Computed values

1. cubic HfN (Fm-3m, No. 225), Ru replacing Hf at the metal-centered coherent twin boundary (cations on the twin plane), (111),: r²SCAN Bader charge of Ru at the site nearest the fault plane -0.12 e